V3Ru4Zn [R-3m, #166]; PET-OMat-S (machine-learned potential); Voigt–Reuss–Hill shear modulus 98.04 GPa; modulus of elasticity (Hill average) 256.8 GPa; single-crystal elastic constant C11 366.6 GPa; single-crystal elastic constant C12 160.6 GPa; single-crystal elastic constant C13 149.9 GPa; single-crystal elastic constant C33 369.7 GPa
C6Al2Cl10N2Te4 [P-1, #2]; PET-MAD-S 1.6+D3(BJ) (machine-learned potential); Voigt–Reuss–Hill shear modulus 4.22 GPa; modulus of elasticity (Hill average) 11.21 GPa; Poisson's ratio from the Hill-averaged bulk and shear moduli 0.329
C8H12O4 [P-1, #2]; PET-OMAD-S+D3(BJ) (machine-learned potential); Voigt–Reuss–Hill shear modulus 10.79 GPa; modulus of elasticity (Hill average) 26.78 GPa; Poisson's ratio from the Hill-averaged bulk and shear moduli 0.241
TaWB [P4/mbm, #127]; MACE-MPA-0 (machine-learned potential); Voigt–Reuss–Hill shear modulus 145.9 GPa; modulus of elasticity (Hill average) 380.5 GPa; single-crystal elastic constant C11 557.5 GPa; single-crystal elastic constant C12 209.0 GPa; single-crystal elastic constant C13 244.6 GPa; single-crystal elastic constant C33 421.3 GPa
AlTiPt6 [P4/mmm, #123]; PET-MAD-S 1.6 (machine-learned potential); Voigt–Reuss–Hill shear modulus 94.49 GPa; modulus of elasticity (Hill average) 244.4 GPa; single-crystal elastic constant C11 305.3 GPa; single-crystal elastic constant C12 141.3 GPa; single-crystal elastic constant C13 144.3 GPa; single-crystal elastic constant C33 303.5 GPa
Ta2RhPt [Cmmm, #65]; MACE-MPA-0 (machine-learned potential); Voigt–Reuss–Hill shear modulus 93.21 GPa; modulus of elasticity (Hill average) 249.0 GPa; Poisson's ratio from the Hill-averaged bulk and shear moduli 0.336; longitudinal wave speed c_L in a polycrystal 4.716 km/s; transverse wave speed c_T in a polycrystalline solid 2.345 km/s; Debye temperature from elastic constants 309.9 K
HfTi3CrC5 [R3m]; PET-OMat-S (machine-learned potential); Voigt–Reuss–Hill shear modulus 156.9 GPa; modulus of elasticity (Hill average) 388.5 GPa; single-crystal elastic constant C11 452.9 GPa; single-crystal elastic constant C12 142.6 GPa; single-crystal elastic constant C13 149.5 GPa; single-crystal elastic constant C33 434.9 GPa
Mg4Ir8Al3Si [Pm-3m, #221]; PBEsol; Voigt–Reuss–Hill shear modulus 116.7 GPa; modulus of elasticity (Hill average) 295.8 GPa; single-crystal elastic constant C11 359.9 GPa; single-crystal elastic constant C12 138.6 GPa; single-crystal elastic constant C44 120.9 GPa; Poisson's ratio from the Hill-averaged bulk and shear moduli 0.268